Computed values

| compound | symmetry | case | method | remark | E_form [eV/atom] | experiment |
|---|---|---|---|---|---|---|
| Na₃O₄Re | Imm2, no. 44 | - | MACE-MPA-0+D3(BJ) (machine-learned potential) | - | -1.68 | - |
| Pt₃V₂ | I4/mmm, no. 139 | - | PET-OMAD-S (machine-learned potential) | - | -0.56 | - |
| BaAs2Cl8 | C2/m | - | PET-MAD-S 1.6+D3(BJ) (machine-learned potential) | - | -1.33 | - |
| B₂Ba₂CaO₆ | R3̄m, no. 166 | - | WC | doubtful: it includes the strain energy of another functional's geometry | -2.91 | - |
| AuSbSn | P3m1, no. 156 | - | r2SCAN+D3(BJ) | doubtful: it includes the strain energy of another functional's geometry | -0.05 | - |
| CdPb₄Se₃Te₂ | Cm, no. 8 | - | AM05 | - | -0.48 | - |
| BaScTe2F | P4/mmm | - | WC | - | -2.23 | - |
| Co₄Cu | R3̄m, no. 166 | - | HSE06 hybrid DFT | doubtful: it includes the strain energy of another functional's geometry | -0.01 | - |
| Au₂GaY₄Zn | R3̄m, no. 166 | - | PET-OMat-S (machine-learned potential) | - | -0.68 | - |
| BiC₂P₃Y₈ | Amm2, no. 38 | - | BEEF-vdW | doubtful: it includes the strain energy of another functional's geometry | -0.76 | - |
| B₄BiP₃ | Amm2, no. 38 | - | r2SCAN meta-GGA | - | 0.02 | - |
| S₅SrY₄ | R3̄m, no. 166 | - | DFT (PBEsol) | - | -2.14 | - |
| As₅B₄Sc | I4̄, no. 82 | - | DFT (PBEsol) | - | 0.07 | - |
| CsHfCl3 | P63/mmc | - | DFT (PBEsol) | - | -1.64 | - |
| RePt2SSe5 | P3m1 | - | DFT-LDA | - | -0.27 | - |
| Nb₃Pt₂ | P6₃/mmc, no. 194 | - | HSE06 hybrid DFT | doubtful: it includes the strain energy of another functional's geometry | -0.06 | - |
| BCHf₆Si₂ | C2/m, no. 12 | - | r2SCAN meta-GGA | - | -0.79 | - |
| Hf₃S₅Te | P3m1, no. 156 | - | BEEF-vdW | - | -1.49 | - |
| Ba₃MoO₆ | C2/m, no. 12 | - | DFT (PBEsol) | - | -2.63 | - |
| BaNi3Si | P4/nmm | - | SevenNet-0 (machine-learned potential) | - | -0.22 | - |
| CrMo₂N₅W₂ | P3m1, no. 156 | P3m1 chemical order, 4% hetero-pairs | DFT (PBEsol) | - | -0.45 | - |
| Ni₂TiW₅ | P4̄m2, no. 115 | - | DFT-LDA | doubtful: it includes the strain energy of another functional's geometry | 0.06 | - |
| antimony sulfide | P2₁/m, no. 11 | - | rev-vdW-DF2 | - | -0.34 | Sb2S3 (amorphous, orange): formation enthalpy = -0.312 eV/atom (298 K) |
| CuRu₃ | Pmm2, no. 25 | - | DFT (PBEsol) | - | 0.24 | - |
| Al₃AsP₂ | C2/c, no. 15 | - | HSE06 hybrid DFT | doubtful: it includes the strain energy of another functional's geometry | -0.33 | - |
| IrSb | P6₃/mmc, no. 194 | - | r2SCAN meta-GGA | - | -0.23 | - |
| CoHf₄ | Ibam, no. 72 | - | vdW-DF-cx | doubtful: it includes the strain energy of another functional's geometry | -0.13 | - |
| BiPd₅ | Cmme, no. 67 | - | r2SCAN meta-GGA | - | -0.19 | - |
| AlCuScSn | Pmmm, no. 47 | - | SevenNet-l3i5 (machine-learned potential) | - | -0.34 | - |
| Ag₂CuNiSn₄ | C2/m, no. 12 | - | r2SCAN meta-GGA | - | -0.01 | - |
| Mn₈O | Fm3̄m, no. 225 | - | r2SCAN meta-GGA | doubtful: the cell isn't fully relaxed | -0.12 | - |
| Mo₃ReS₆Te₂ | Cm, no. 8 | - | r2SCAN+D3(BJ) | - | -0.70 | - |